DFT results

1. Ba3GeIn2Si (Imm2): r2SCAN bandwidth of hyperbolic dispersion 0.22 eV, average interband ε₂ between 800 and 2500 nm 10
2. orthorhombic LiO5PV: HSE06 calculated band gap E_g 3.4 eV
3. intermetallic Ti9In2Ga (P4/mmm): r2SCAN Ti 3d PDOS per atom integrated over occupied states 2.9, occupied Ti 3d band centre relative to E_F -1.51 eV, In 5s PDOS per atom integrated over occupied states 1.2, occupied In 5s band centre relative to E_F -6.39 eV, In 5p PDOS per atom integrated over occupied states 2.9, occupied In 5p band centre relative to E_F -2.43 eV
4. europium iron oxide Eu3FeO6 (Cmc2_1): r2SCAN+U energy above the hull (EAH) 2 meV per atom, crystal density 7.14 g/cc
5. As2GeLi2 (P2_1/c): r2SCAN Ge 4s PDOS per atom integrated over occupied states 1.3, occupied Ge 4s band centre relative to the VBM -9.28 eV, Ge 4p PDOS per atom integrated over occupied states 2.5, As 4s PDOS per atom integrated over occupied states 1.6, occupied As 4s band centre relative to the VBM -10.34 eV, As 4p PDOS per atom integrated over occupied states 4.0
6. ternary skutterudite Ge3Rh2Se3: HSE06 calculated band gap E_g 1.0 eV
7. ZrGeSi (Cmcm): r2SCAN (remark: metallic, and in good metals electrons carry most of the heat) B/G 1.37, longitudinal acoustic velocity 6.35 km s⁻¹, transverse speed of sound 3.86 km s⁻¹, Debye sound velocity v_D 4.26 km s⁻¹, T_D 489 K, glass limit of κ_lat 1.2 W/mK
8. S12Sb5Ta2 (C2/m): r2SCAN+rVV10 density of states at the Fermi energy including spin-orbit interaction 0.18 per eV per atom
9. Ca7Ge3N2 (Cmmm): r2SCAN (remark: metallic, and in good metals electrons carry most of the heat) B/G 1.37, longitudinal acoustic velocity 5.66 km s⁻¹, transverse speed of sound 3.44 km s⁻¹, Debye sound velocity v_D 3.80 km s⁻¹, T_D 403 K, glass limit of κ_lat 0.88 W/mK
10. intermetallic SrAgAu2Zn (I-4m2): r2SCAN Fermi-level density of states 0.38 per eV per atom
11. calcium nickel fluoride CaNiF4 (I4/mcm): HSE06 max abs(m) in Ni atomic spheres 1.74 Bohr magnetons
12. scandium cobalt silicide ScCoSi3 (Cmmm): r2SCAN unscreened Drude plasma energy 3.83 eV, smallest eigenvalue of the unscreened plasma frequency tensor 2.39 eV, lowest plasmon frequency 18.40 eV, solar-weighted absorptance of an optically thick sample 51 %, visible transmittance T_vis at a film thickness of 10 nm 26 %, bandwidth of hyperbolic dispersion 0.00 eV
13. manganese iron copper germanide MnFeCuGe2 (Pmma): r2SCAN average net Bader charge per Mn atom 0.43 e, average net Bader charge per Fe atom 0.18 e, average net Bader charge per Cu atom 0.00 e, average net Bader charge per Ge atom -0.30 e
14. AuCu3-type Sn3Th (Pm-3m): r2SCAN reflectance dip wavelength 700 nm, reflectance R(λ_dip) 62 %
15. NaLiU2S5 (I4/m): r2SCAN electron band mass 10.00 m_0
16. intermetallic La3Pd3Al8 (C2/m): r2SCAN closest Pd–Al contact distance 2.56 Å, closest La–Al contact distance 3.09 Å